(100)-oriented CsCl-type IrGa surface, terminated by a half layer of Ga over Ir by DFT (r2SCAN) -> workfunction 4.41 eV
(10-1)-oriented triclinic V2P4S13 surface (P-1, no. 2), terminated by 7 S over 2 S by r2SCAN+rVV10 -> magnetization integrated within the sphere around each topmost V atom 1.71 Bohr magnetons
monoclinic GeAs2O4 (P21/c, no. 14), selenium at the arsenic position, Wyckoff position 4e at (0.38, 0.14, -0.0) by hybrid DFT (HSE06) -> (+/-) thermodynamic transition level above the valence band edge 1.75 eV, (+/-) thermodynamic transition level below the conduction band edge 2.23 eV, (-/3-) thermodynamic transition level above the valence band edge 1.99 eV, (-/3-) thermodynamic transition level below the conduction band edge 1.99 eV
tetragonal BaSr2GaO4F (I4/mcm, no. 140), barium vacancy by r2SCAN with HSE06 band edges -> (-/2-) thermodynamic transition level above the valence band edge 1.42 eV, (-/2-) thermodynamic transition level below the conduction band edge 4.31 eV
orthorhombic NbFeP (Pnma, no. 62), neutral iron vacancy, Fe-rich limit by DFT (r2SCAN) -> E_f (unrelaxed) 1.22 eV, ΔM_net 0.0 Bohr magnetons
In3GaO6 (Ia-3), (110) surface, ending in InO2 over Ga2O2, from the bulk band edges by hybrid DFT (HSE06) -> electron affinity 4.61 eV
cubic InGa7As8 (F-43m, no. 216), oxygen at the arsenic position, 16e site at (0.13, 0.13, 0.13), most favorable growth conditions for the defect by r2SCAN with HSE06 band edges -> formation energy (charge +1, Fermi level at VBM) 1.12 eV, formation energy (charge 0, Fermi level at VBM) 2.02 eV, formation energy (charge -1, Fermi level at VBM) 2.63 eV
AlN, boron at the aluminum position neighboring boron at the aluminum position by hybrid DFT (HSE06) -> metastable (0/-) thermodynamic transition level above the valence band edge 5.52 eV, metastable (0/-) thermodynamic transition level below the conduction band edge 0.08 eV
(210)-oriented cubic CdZn3S4 surface (P-43m, no. 215), terminated by a half layer of Zn over S, Zn (out of CdZn) and S, from the bulk band edges by hybrid DFT (HSE06) -> electron affinity 3.51 eV
sphalerite-type CdSe, fluorine at the selenium position, growth conditions most conducive to defect formation by r2SCAN+rVV10 with HSE06 band edges -> formation energy (charge +1, Fermi level at VBM) -0.03 eV, formation energy (charge 0, Fermi level at VBM) 1.48 eV, formation energy (charge -1, Fermi level at VBM) 3.18 eV
rhombohedral CdAlAsSe (R3m, no. 160), lithium at the cadmium position, growth conditions most conducive to defect formation by r2SCAN+rVV10 with HSE06 band edges (remark: further charges may be stable) -> formation energy with the Fermi level at midgap 0.52 eV
orthorhombic Cu2CdSnSe2S2 (Fmm2, no. 42), aluminum at the tin position, growth conditions most conducive to defect formation by r2SCAN with HSE06 band edges -> formation energy with the Fermi level at midgap 0.64 eV
(100)-oriented tetragonal PbTe3 surface (P4/nmm, no. 129), terminated by PbTe3 over PbTe3 by r2SCAN+rVV10 -> out-of-plane displacement of outer lead atoms (positive away from the slab centre) 0.03 angstrom
monoclinic BiSb7Te12 (C2/m, no. 12), tin at the antimony position, on the 8j site with fractional coordinates 0.15, 0.38, 0.19 by DD-RSH-CAM -> (0/-) thermodynamic transition level above the valence band edge 0.00 eV, (0/-) thermodynamic transition level below the conduction band edge 0.33 eV
tuite (Ca3(PO4)2), fluorine at the oxygen position, Wyckoff 6c, x = 0, y = 0, z = 0.32 by r2SCAN with HSE06 band edges -> (+/-) thermodynamic transition level above the valence band edge 5.01 eV, (+/-) thermodynamic transition level below the conduction band edge 2.48 eV
Pt2CuZn (I4/mmm), (101) surface, ending in Pt over Cu by DFT (r2SCAN) -> workfunction 5.13 eV